DFT results

Crystal  System  Functional  Remark  Result
gas-phase reaction Hf(CH3O)3Cp + cyclo[OSiH2OSiH2] → Hf(OSiH2OSiH2OCH3)(CH3O)2Cp  second reactant: a molecular model of a siloxane ring of two Si; surface modeled: silica  PW6B95-D3(BJ)//ωB97X-D3(BJ)  not checked against measurements  enthalpy change from reactants to products at 298 K -167.1 kJ/mol
gas-phase reaction cyclo[CH(SiI3)CHCHCHCH] → cyclo[CH(SiI2)CHCHCHCH] + I  -  RPBE//PBE0-D3(BJ)  not checked against measurements  molar enthalpy of reaction at 298 K 239.0 kJ/mol
gas-phase reaction CH3CCCCH → CH2CCCCH + H  -  CCSD(T)//PBE0-D3(BJ)  -  molar enthalpy of reaction at 298 K 372.1 kJ/mol
gas-phase reaction Al(CH3CH(CH2)CH3)I2 → AlHI2 + CH3C(CH2)CH3  -  CCSD(T)//PBE0-D3(BJ)  the same calculation in ωB97M-V missed its lab check  molar enthalpy of reaction at 298 K 113.9 kJ/mol
gas-phase reaction Sn(OiPr)4 + NH3 → Sn(NH2)(OiPr)3 + iPrOH  -  ωB97M-V//PBE0-D3(BJ)  not checked against measurements  reaction enthalpy change, ΔH_rxn (298 K) 33.3 kJ/mol; ΔrG (298 K, 1 bar) 12 kJ/mol; ΔrG (500 K, 1 bar) -5 kJ/mol; ΔrG (700 K, 1 bar) -22 kJ/mol
the gas-phase reaction TiCl4 + NH3 → TiCl3(NH2) + HCl  -  r2SCAN-D4//PBE0-D3(BJ)  not checked against measurements  reaction enthalpy change, ΔH_rxn (298 K) 66.1 kJ/mol
gas-phase reaction Sc(NHMe)3 → ScH(NHMe)2 + HN=CH2  -  ωB97M(2)//PBE0-D3(BJ)  not checked against measurements  reaction enthalpy change, ΔH_rxn (298 K) 210.5 kJ/mol
bimolecular gas-phase exchange NbCl5 + Zn(C2H5)2 → Nb(C2H5)Cl4 + Zn(C2H5)Cl  -  PBE0-D3(BJ)//ωB97X-D3(BJ)  not checked against measurements  enthalpy change from reactants to products at 298 K -58.0 kJ/mol
gas-phase reaction GeI4 + H2S → GeI3(SH) + HI  -  PBE0-D3(BJ)  not checked against measurements  reaction enthalpy change, ΔH_rxn (298 K) 31.6 kJ/mol; entropy of reaction at 298 K and 1 bar 20 J/(mol K)
the gas-phase reaction cyclo[CH(CH2CH3)CH2CH2CH2CH2CH2] → cyclo[CH(CH2)CH2CH2CH2CH2CH2] + CH3  -  ωB97M-V//PBE0-D3(BJ)  not checked against measurements  molar enthalpy of reaction at 298 K 374.0 kJ/mol
abstraction reaction ZrCl4 + CH3 → ZrCl3 + CH3Cl in the gas phase  -  CCSD(T)//ωB97X-D3(BJ)  the same calculation in ωB97M-V missed its lab check on transition metals' reaction enthalpies  enthalpy change from reactants to products at 298 K 130.3 kJ/mol
gas-phase reaction HCl + Si(NH2)(OSiH3)3 → NH3 + SiCl(OSiH3)3  second reactant: a molecular model of an amino group on oxide; surface modeled: silicon oxynitride  CCSD(T)//ωB97X-D3(BJ)  not checked against measurements  enthalpy change from reactants to products at 298 K -29.1 kJ/mol
gas-phase oxidative addition Rh(MeCp) + H2O → RhH(MeCp)(OH)  -  PW6B95-D3(BJ)//ωB97X-D3(BJ)  the same calculation in ωB97M-V missed its lab check on transition metals' reaction enthalpies  enthalpy change from reactants to products at 298 K -103.9 kJ/mol
gas-phase oxygen atom transfer reaction MoO2F2 + CO → MoOF2 + CO2  -  r2SCAN-D4//ωB97X-D3(BJ)  the same calculation in ωB97M-V missed its lab check on transition metals' reaction enthalpies  enthalpy change from reactants to products at 298 K 82.0 kJ/mol
the gas-phase silylation MoO2Br2 + Si2H6 → MoO2(SiH3)Br + SiH3Br  -  PBE0-D3(BJ)//ωB97X-D3(BJ)  not checked against measurements; a species has a lower, rearranged form  enthalpy change from reactants to products at 298 K 35.2 kJ/mol
the gas-phase reaction GaBr3 + H2S → GaBr2(SH) + HBr  -  ωB97M-V//PBE0-D3(BJ)  not checked against measurements  reaction enthalpy change, ΔH_rxn (298 K) 28.2 kJ/mol; ΔrG (298 K, 1 bar) 26 kJ/mol; ΔrG (500 K, 1 bar) 24 kJ/mol; ΔrG (700 K, 1 bar) 22 kJ/mol
bimolecular gas-phase exchange GaF3 + TiCl4 → GaClF2 + TiCl3F  -  PW6B95-D3(BJ)//ωB97X-D3(BJ)  not checked against measurements  enthalpy change from reactants to products at 298 K -55.8 kJ/mol
bimolecular gas-phase exchange MoF6 + Si2H6 → MoHF5 + SiH3SiH2F  -  ωB97M-V//ωB97X-D3(BJ)  not checked against measurements  enthalpy change from reactants to products at 298 K -5.5 kJ/mol; reaction free energy ΔG at 100 °C and 1 bar -19.9 kJ/mol; reaction free energy ΔG at 200 °C and 1 bar -23.4 kJ/mol; reaction free energy ΔG at 300 °C and 1 bar -26.8 kJ/mol; reaction free energy ΔG at 400 °C and 1 bar -30.2 kJ/mol
gas-phase reaction Si(CH3)3(NHSi(CH3)3) + Si(NH2)4 → Si(CH3)3(NH2) + Si(CH3)3(NHSi(NH2)3)  second reactant: a molecular model of an amino group; surface modeled: silicon nitride  PBE0-D3(BJ)//ωB97X-D3(BJ)  not checked against measurements  enthalpy change from reactants to products at 298 K 1.3 kJ/mol
gas-phase reaction HF + SiCl(OSiH3)3 → HCl + SiF(OSiH3)3  second reactant: a molecular model of a chloride; surface modeled: silica  r2SCAN-D4//ωB97X-D3(BJ)  not checked against measurements  enthalpy change from reactants to products at 298 K -54.3 kJ/mol
gas-phase reaction B(OMe)3 → BH(OMe)2 + HCHO  -  CCSD(T)//PBE0-D3(BJ)  not checked against measurements  reaction enthalpy change, ΔH_rxn (298 K) 206.6 kJ/mol
gas-phase reaction MoO2Br2 + cyclo[OSiH2OSiH2OSiH2] → MoO2(OSiH2OSiH2OSiH2Br)Br  second reactant: a molecular model of a siloxane ring of three Si; surface modeled: silica  PBE0-D3(BJ)//ωB97X-D3(BJ)  not checked against measurements  enthalpy change from reactants to products at 298 K -10.7 kJ/mol
gas-phase reaction In(dmap) + H2O → In(OH) + Hdmap  dmap: 1-dimethylamino-2-propoxo  ωB97M(2)//PBE0-D3(BJ)  not checked against measurements  reaction enthalpy change, ΔH_rxn (298 K) 37.4 kJ/mol
the gas-phase ligand exchange MoBr4 + AlH(CH3)2 → MoHBr3 + Al(CH3)2Br  -  CCSD(T)//ωB97X-D3(BJ)  not checked against measurements  enthalpy change from reactants to products at 298 K -55.1 kJ/mol
gas-phase protolysis Ir(acac)(CO)2 + H2O2 → Ir(OOH)(CO)2 + Hacac  Hacac: acetylacetone (enol), acac: acetylacetonate  PBE0-D3(BJ)//ωB97X-D3(BJ)  the same calculation in ωB97M-V missed its lab check on transition metals' reaction enthalpies  enthalpy change from reactants to products at 298 K 100.7 kJ/mol
gas-phase reaction SnH3Et → SnH4 + C2H4  -  ωB97M-V//PBE0-D3(BJ)  not checked against measurements  reaction enthalpy change, ΔH_rxn (298 K) 103.4 kJ/mol; ΔrG (298 K, 1 bar) 67 kJ/mol; ΔrG (500 K, 1 bar) 41 kJ/mol; ΔrG (700 K, 1 bar) 16 kJ/mol
gas-phase reaction In(OMe)3 → InH(OMe)2 + HCHO  -  PBE0-D3(BJ)  not checked against measurements  reaction enthalpy change, ΔH_rxn (298 K) 93.3 kJ/mol; entropy of reaction at 298 K and 1 bar 157 J/(mol K)
gas-phase reaction RhF3 → RhF2 + F  -  rev-vdW-DF2//PBE0-D3(BJ)  not checked against measurements  molar enthalpy of reaction at 298 K 321.4 kJ/mol
gas-phase reaction Rh(hfac)(CO)2 + NH3 → Rh(NH2)(CO)2 + Hhfac  hfac: hexafluoroacetylacetonato  CCSD(T)//PBE0-D3(BJ)  not checked against measurements  reaction enthalpy change, ΔH_rxn (298 K) 170.1 kJ/mol
the gas-phase oxidative addition RhCp(CO) + HI → RhHCpI(CO)  -  PW6B95-D3(BJ)//ωB97X-D3(BJ)  the same calculation in ωB97M-V missed its lab check on transition metals' reaction enthalpies  enthalpy change from reactants to products at 298 K -203.1 kJ/mol
gas-phase ligand exchange Rh(C2H4)2(acac) + Al(CH3)3 → Rh(C2H4)2(CH3) + Al(acac)(CH3)2  acac: acetylacetonate  r2SCAN-D4//ωB97X-D3(BJ)  not checked against measurements  enthalpy change from reactants to products at 298 K -89.0 kJ/mol
gas-phase reaction Ta((CH3)3CN)(N(CH3)2)3 → Ta((CH3)3CN)(CH3NCH2)(N(CH3)2) + HN(CH3)2  -  ωB97M-V//PBE0-D3(BJ)  not checked against measurements  molar enthalpy of reaction at 298 K 265.2 kJ/mol